rev-vdW-DF2 gives the transition state for B penetration into the Mo(111) surface (θ_B = 1.9 atoms/nm², between the lowest energy minima in the depth ranges 0–2.15 Å and 2.15–4.3 Å) a vibrational frequency of B in the fixed host (lower of two modes across the path) of 682 cm⁻¹ and a vibrational frequency of B in the fixed host (higher of two modes across the path) of 726 cm⁻¹. DFT-r2SCAN predicts that an O atom (bonded to 1 In and 3 Zn; 3.76 Å from the defect) at an O vacancy holding one H (charge +1; as H on metal; the missing O was bonded to 3 In and 1 Zn; nearest metals In at 2.0 Å, Zn at 2.2 Å, In at 2.2 Å, In at 2.7 Å and Zn at 3.3 Å) in a-In-Zn-O (cation ratio In:Zn = 2:1) (remark: not checked against measurements; a learned potential made the glass; without the cell's charged background, about 0.2 eV higher per unit of positive charge; with the core hole its sign may differ) has an initial-state O 1s binding-energy shift (relative to its element's mean in the defect-free film) of 0.29 eV and an initial-state O 1s binding-energy shift (relative to the same atom without the defect) of -0.18 eV.